Simulation summary

tetragonal barium tungsten oxide by r²SCAN => Debye velocity v_D 2.26 km/s, maximum speed of sound in any direction 4.36 km/s, lowest elastic wave velocity along any direction 1.53 km/s, Z_ac (polycrystalline) 25.0 MRayl, Cahill minimum thermal conductivity κ_min at room temperature 0.64 W m⁻¹ K⁻¹